First-principles data

Task: estimate the WC result for half-Heusler BiRhTi.
Answer: theoretical minimum direct band gap 1.345 eV